crystal, symmetry, system, functional, calculated smallest direct gap [eV], observed
wurtzite MgTe, P63mc, "+4.5% biaxial strain in the (10-10) plane, other dimensions held", HSE06 hybrid DFT, 2.744, "unstrained MgTe (β, wurtzite, P63mc): band gap 3.49 eV (direct)"